According to DFT (r2SCAN), NaPbF3 (Pna21) has a ρ of 6.24 g/cc and a cohesive energy Ec of 4.00 eV per atom.
At the DFT (r2SCAN) level, SnPd3Mg (Cmcm) shows a spin polarization of the current (negative for minority spin) of 0.00 %, a smallest principal plasma frequency of 4.61 eV, a largest plasma energy ħω_p along any direction of 7.02 eV, a resistivity–MFP product of 11.8 10⁻¹⁶ Ω m², a ρ0λ along the optimal transport axis of 8.9 10⁻¹⁶ Ω m² and a resistivity × electron MFP, worst axis of 21.8 10⁻¹⁶ Ω m².
At the the Boltzmann equation for a metal (on r2SCAN's electron-phonon coupling, with PBEsol's spin-orbit correction) level, Zr2PbO2 (I4/mmm) shows a r2SCAN electron mean free path at room temperature, including any spin-orbit correction of 2.9 nm, an intrinsic (phonon-limited) resistivity ρ at room temperature of 57.98 μΩ·cm, a line resistivity at 8 nm linewidth and 300 K (square cross-section, r2SCAN with any spin-orbit coupling correction) of 47.2 μΩ·cm, an electron transport relaxation time τtr at room temperature (Drude model, r2SCAN, incl. any SOC correction) of 5.7 fs, a resistivity along the most resistive direction divided by that along the least resistive (r²SCAN, any spin-orbit correction included) of 8.63 and a r2SCAN electron-phonon resistivity at room temperature in the lowest-resistivity direction, including any SOC correction of 40.89 μΩ·cm.
According to DFT (r2SCAN), ZrSr4N4 (P-1) has a bulk modulus K of 73 GPa.
According to r2SCAN, of the electrons alone, at long wavelengths, TiLi2N2 (P-3m1) has an optical birefringence of 0.867 and a refractive index of 2.971.
According to r2SCAN with independent particles and HSE06's gap, where absorption reaches 1 per μm, ordered Sb2Se0.75S2.25 (P-1) has an optical absorption edge taken at α = 1 μm⁻¹ of 1.72 eV.
According to PBEsol, with HSE06's band energies, AlGaCu2Te4 (I-4) has an n-type Seebeck coefficient magnitude predicted by that model for 10¹⁸ carriers/cm³ of 340 uV/K and a HSE06 electron DOS effective mass of 0.44 mₑ.
According to DFT (r2SCAN), the (102) surface plane of Cs3SCl (Pnma) has a γ_surf of 0.17 J/m2.
At the an optimally tuned hybrid (PBE-based, with a spin-orbit correction) level, tetragonal GaAgS2 shows a computed difference between the minimum direct gap and the fundamental gap with the optimally tuned hybrid functional of 0.00 eV.
At the r2SCAN, of the electrons alone, at long wavelengths level, AsPO5 (P2_12_12_1) shows an optical birefringence of 0.058 and a refractive index of 1.760.
At the hybrid DFT (HSE06) level, ScCuBaS3 (Cmcm) (temperature: 300) shows a largest eigenvalue of the κl tensor at room temperature (HSE06 + BTE) of 4.08 W/(m·K), a direction-averaged LTC in the isotopically pure limit at room temperature (phonon BTE at the HSE06 level) of 2.90 W/(m·K), a relative contribution of four-phonon processes to the scattering of heat-carrying modes at room temperature, from the Boltzmann transport equation with HSE06 of 9.8 %, a κ-weighted median phonon MFP (HSE06, BTE, 300 K) of 15.0 nm, a phonon thermal conductivity along a at room temperature from the BTE with HSE06 force constants of 4.08 W/(m·K) and a κph,b (300 K, HSE06 BTE) of 2.14 W/(m·K).
According to QSGW with the vertex, Al2Zn2S5 (C2) has a vertex-corrected QSGW band gap of 4.82 eV and a lowest direct QP bandgap (QSGW incl. vertex correction) of 4.82 eV.
According to DFT (r2SCAN), Cu4Tm3Ge4 (Immm) has an elastic shear modulus of 77 GPa and a Young's modulus of 188 GPa.
According to r2SCANh, of the electrons alone, at long wavelengths, Bi2Si3O9 (P6_3/m) has an optical birefringence of 0.050 and a refractive index of 1.811.
According to Boltzmann equation in r2SCAN, Mo3N2 (R-3m) (remark: without scattering by electrons; metallic, and in good metals electrons carry most of the heat; the lattice part leaves out scattering by electrons, so may be too high) has a ratio of maximum to minimum directional lattice thermal conductivity at room temperature from the Boltzmann transport equation with the r2SCAN functional of 1.48, a lowest directional κL at room temperature (r2SCAN, phonon BTE) of 17.41 W/(m·K) and a κl,avg at room temperature (r²SCAN) of 23.01 W/(m·K).
According to r2SCAN+rVV10, ordered CdTe0.8S0.2 (P3m1) has a net spin moment of 0.00 μB per atom.